Calculated properties

## Sc$_2$TcO$_5$ (space group C2/c, monoclinic)
r2SCAN results
density ρ: 4.96 g/cm3
formation energy with respect to competing phases: 62 meV atom⁻¹
energy of cohesion: 6.54 eV per atom

## Y$_2$Ge$_3$N$_4$ (space group I-4m2, tetragonal)
r2SCAN results
density ρ: 5.94 g/cm3
formation energy with respect to competing phases: 189 meV atom⁻¹
energy of cohesion: 5.08 eV per atom
density of states at the Fermi level: 0.13 per eV per atom

## Ti$_4$RuGe (space group P2$_1$/m, monoclinic)
r2SCAN results
density ρ: 6.53 g/cm3
formation energy with respect to competing phases: 55 meV atom⁻¹
energy of cohesion: 5.39 eV per atom
density of states at the Fermi level: 0.41 per eV per atom

## BaV$_4$TlAs$_4$ (space group P4/mmm, tetragonal)
r2SCAN results
density ρ: 6.31 g/cm3
energy of cohesion: 3.99 eV per atom
density of states at the Fermi level: 0.282 per eV per atom

## Gd$_3$Y$_{13}$O$_{23}$ (space group P1, triclinic)
r2SCAN results
density ρ: 5.48 g/cm3
formation energy with respect to competing phases: 19 meV atom⁻¹
energy of cohesion: 7.12 eV per atom

## CoAuO$_2$ (space group P6$_3$/mmc, hexagonal)
r2SCAN results
density ρ: 10.92 g/cm3
formation energy with respect to competing phases: -69 meV atom⁻¹
energy of cohesion: 4.38 eV per atom

## ZnNbF$_6$ (space group P4$_2$nm, tetragonal)
r2SCAN results
density ρ: 4.08 g/cm3
formation energy with respect to competing phases: 59 meV atom⁻¹
energy of cohesion: 4.60 eV per atom

## MgHfZn2 (space group R-3m)
r2SCAN results
density ρ: 7.74 g/cm3
formation energy with respect to competing phases: 25 meV atom⁻¹
energy of cohesion: 2.95 eV per atom
density of states at the Fermi level: 0.43 per eV per atom

## NbFe$_2$Au$_7$ (space group C2/m, monoclinic)
r2SCAN results
density ρ: 15.85 g/cm3
formation energy with respect to competing phases: 59 meV atom⁻¹
energy of cohesion: 3.96 eV per atom
density of states at the Fermi level: 0.40 per eV per atom

## CaZn$_2$F$_6$ (space group P-31m, trigonal)
r2SCAN results
density ρ: 4.06 g/cm3
formation energy with respect to competing phases: 17 meV atom⁻¹
energy of cohesion: 4.27 eV per atom

## Si2ON2 (space group Cmc21)
r2SCAN results
density ρ: 2.80 g/cm3
formation energy with respect to competing phases: -26 meV atom⁻¹
energy of cohesion: 6.18 eV per atom
measured: density 2.84 g/cm³ (sinoite)

## Ni2WAl (space group P-1)
r2SCAN results
density ρ: 10.87 g/cm3
formation energy with respect to competing phases: 84 meV atom⁻¹
energy of cohesion: 5.52 eV per atom
density of states at the Fermi level: 0.46 per eV per atom

## Ni$_2$SbP (space group Pmma, orthorhombic)
r²SCAN+rVV10 results
density ρ: 7.72 g/cm3
formation energy with respect to competing phases: 78 meV atom⁻¹
energy of cohesion: 4.37 eV per atom
density of states at the Fermi level: 0.43 per eV per atom

## CaHfGe$_2$ (space group R-3m, rhombohedral)
r2SCAN results
density ρ: 6.41 g/cm3
formation energy with respect to competing phases: 254 meV atom⁻¹
energy of cohesion: 4.53 eV per atom
density of states at the Fermi level: 0.47 per eV per atom

## Ni$_5$Mn$_4$Al$_6$Ge$_3$O$_{24}$ (space group C2/m, monoclinic)
r2SCAN results
density ρ: 5.05 g/cm3
formation energy with respect to competing phases: 17 meV atom⁻¹
energy of cohesion: 5.52 eV per atom

## TiRu$_3$B$_2$ (space group P-62m, hexagonal)
r2SCAN results
density ρ: 9.13 g/cm3
formation energy with respect to competing phases: 84 meV atom⁻¹
energy of cohesion: 6.47 eV per atom
density of states at the Fermi level: 0.59 per eV per atom

## PaSc$_2$C$_2$ (space group P-3m1, trigonal)
r2SCAN results
density ρ: 6.51 g/cm3
formation energy with respect to competing phases: 30 meV atom⁻¹
energy of cohesion: 6.48 eV per atom
density of states at the Fermi level: 0.56 per eV per atom

## HfRu$_5$Cu$_2$ (space group I4/mmm, tetragonal)
r2SCAN results
density ρ: 12.01 g/cm3
formation energy with respect to competing phases: 292 meV atom⁻¹
energy of cohesion: 5.63 eV per atom
density of states at the Fermi level: 0.86 per eV per atom

## MgTeO$_3$ (space group P-31c, trigonal)
r²SCAN+rVV10 results
density ρ: 4.54 g/cm3
formation energy with respect to competing phases: 25 meV atom⁻¹
energy of cohesion: 4.51 eV per atom

## IrSiP (space group Pmn2$_1$, orthorhombic)
r2SCAN results
density ρ: 9.17 g/cm3
formation energy with respect to competing phases: 81 meV atom⁻¹
energy of cohesion: 5.69 eV per atom

## HoMn2FeB2 (space group P6/mmm)
r2SCAN results
density ρ: 8.17 g/cm3
formation energy with respect to competing phases: 70 meV atom⁻¹
density of states at the Fermi level: 0.43 per eV per atom

## Sr3MoTe5 (space group P-62m)
r2SCAN results
density ρ: 5.84 g/cm3
formation energy with respect to competing phases: 176 meV atom⁻¹
energy of cohesion: 3.77 eV per atom

## Nb$_3$B (space group Cmcm, orthorhombic)
r2SCAN results
density ρ: 7.98 g/cm3
energy of cohesion: 6.66 eV per atom
density of states at the Fermi level: 0.733 per eV per atom

## W$_2$CuSn (space group Pmm2, orthorhombic)
r2SCAN results
density ρ: 12.75 g/cm3
formation energy with respect to competing phases: 84 meV atom⁻¹
energy of cohesion: 5.69 eV per atom
density of states at the Fermi level: 0.40 per eV per atom